DFT-PBEsol run on rhombohedral HfSn2Se6 [R-3] (remark: doubtful: the gap is so narrow that the bands may be crossed or inverted) finished: computed electronic band gap = 0.08 eV
HSE03 run on MnN [I4/mmm] finished: computed electronic band gap = 0.00 eV